First-principles data

crystal & system & theory & distance between the central Si and the leaving Ge [Å] \\
\hline
the intermediate in the aqueous oxidation of the Si-Ge bond of Si(GeH3)(OH)2-GeH3 (a cluster model of SiGe) by H2O2 & 1 further explicit water, etchant at 1 mol/L, multistep oxidation; at this point: adduct & B3LYP-D4/C-PCM & 2.475 \\
second intermediate (Int2) in aqueous F⁻ cleavage of the Si-Ge bond in the Si(OH)$_2$F-GeH$_3$ SiGe cluster model & 3 further explicit waters, etchant at 1 mol/L, associative path; at this point: with the bond broken and a new group on the center & B3LYP-D4/C-PCM & 4.224 \\